First-principles data

r2SCAN+rVV10 predicts that a shorted capacitor of polar (Pca21) Hf0.5Zr0.5O2 (001) between Ta-ended TaN(111) electrodes (8 cation planes thick, ordered alloy, rock-salt TaN strained to fit the film, abrupt single-domain model, polarization counted from cubic fluorite, with 1/2 O removed and 1/2 N added for each outermost cation at its top interface, polarized toward the top interface, at the interface that the polarization points toward) (remark: not checked against measurements; an electrode reconstructed; the film reconstructed here) has a greatest out-of-plane protrusion of the film's O atoms past its interfacial cation layer of 1.45 Å.